DFT results

Calculations on nickel molybdate in Cmcm, orthorhombic (UUDD spin arrangement) with r²SCAN yield a net magnetization of 0.00 μB/atom.
With HSE, we obtain for Al7Cu6Co in P2/m, monoclinic (-1.5% (001) biaxial strain) (remark: doubtful: the k-mesh, or the interpolation on it, may be too coarse) an electronic DOS in a window of about ±0.4 eV centered on the Fermi energy of 0.180 states/eV per atom.